Simulation summary

Within PBEsol on HSE06 geometries, Cl substituting for O paired with Y substituting for Al in sapphire (aluminum(III) oxide) (charge 0, spin 1/2, about C1 symmetry, nucleus: Al with 5 O at 1.78 to 2.03 Å and 1 Cl at 2.12 Å, 4.15 Å from the atom with the most spin) (remark: this charge is never the stable one) is found to have a ²⁷Al nuclear quadrupole coupling constant (NQCC) of -5.87 MHz and a spin density integrated over the atom's Voronoi cell of 0.028 electrons.

Within DD-PBE0 on HSE06 geometries, Be substituting for Al paired with Li substituting for Al in wurtzite aluminium nitride (space group P6₃mc, No. 186) (charge -1, spin 1, about C1 symmetry, nucleus: Al with 4 N at 1.85 to 1.92 Å, 3.09 Å from the atom with the most spin) (remark: the sign means little, as η is near 1) is found to have a ²⁷Al nuclear quadrupole coupling constant (NQCC) of 6.52 MHz.